DFT results

DFT-r2SCAN run on Be4B/Si(111) interface finished: interface energy = 1.27 J/m²
DFT-r2SCAN run on RhAs/ZnTe(110) interface finished: interface energy = 0.86 J/m²
DFT-r2SCAN run on NbIr3/InGaAs2(001) interface finished: interface energy = 1.32 J/m²
DFT-r2SCAN run on Pd2Ga on ZnO(0001) finished: interface energy = 1.36 J/m²
DFT-r2SCAN run on YSi/β-Ga2O3(001) interface finished: interface energy = -3.53 J/m²
DFT-r2SCAN run on TiSe on β-Ga2O3(001) finished: interface energy = -1.86 J/m²
DFT-r2SCAN run on ZrAl3/InAlAs2(001) interface finished: interface energy = 0.51 J/m²
DFT-r2SCAN run on Hf3Si2/Si(001) interface, with Zr segregated at the interface finished: interface energy = 0.70 J/m²
DFT-r2SCAN run on Hf5Si3/diamond(111) interface finished: interface energy = 3.49 J/m²
DFT-r2SCAN run on PdSi/Si(001) interface, with Ir segregated at the interface finished: interface energy = 0.67 J/m²
DFT-r2SCAN run on Ir2P on GaN(10-10) finished: interface energy = 1.29 J/m²
DFT-r2SCAN run on ErPt2/4H-SiC(0001) interface finished: interface energy = 1.25 J/m²